amorphous indium gallium oxide with an atomic In:Ga ratio of 2:1, In atom (bonded to 6 O at 2.09 to 2.41 Å), no defects, quench #4
functional: r2SCAN
remark: such values missed their lab check, which had only other elements; a learned potential made the glass
C_Q(¹¹⁵In): -213 MHz
electric-field-gradient (EFG) asymmetry η: 0.74